Computed values

Formula  Case  Functional  Remark  log10 θ_mol,eq (fractional, non-reactive) at 250 °C
clean (110) surface of tungsten  (cyclopentadienyl)tris(dimethylamido)hafnium adsorbed on a full inhibitor layer of hexafluoroacetylacetone (enol) (bound by Hhfac → C5HO2F6* + ½ H2; 2.0 per nm²), less one molecule per cell,, 1.48 nm² cell, gas at 10 Pa  transition-state theory on optB88-vdW//r2SCAN+rVV10  not checked against measurements; with estimated vibrations  0.0
methylated amorphous SiO2 (a model of SiOCH), with 2.8 Si-CH3 and 1.4 OH per nm²  bis(2,4-dimethylpentadienyl)ruthenium adsorbed on a full inhibitor layer of acetic acid (bound by AcOH + OH* → C2H3O2* + H2O; 0.7 per nm²), 1.45 nm² cell, gas at 10 Pa  transition-state theory on HSE06-D3(BJ)//r2SCAN+rVV10  not checked against measurements; one patch of a glass that a learned potential made; the slab may have a lower form; with estimated vibrations  -8.9